| formula | functional | Hirshfeld partial charge on the W atom of the first reactant [e] | length of the H-H bond of the second reactant that undergoes reaction [Å] | MBO of the reacting H–H bond in reactant 2 |
|---|---|---|---|---|
| gas-phase addition W((CH3)3CN)2(N(CH3)2)2 + H2 → WH((CH3)3CNH)((CH3)3CN)(N(CH3)2)2 | ωB97X-D3(BJ) | 0.65 | 0.76 | 1.00 |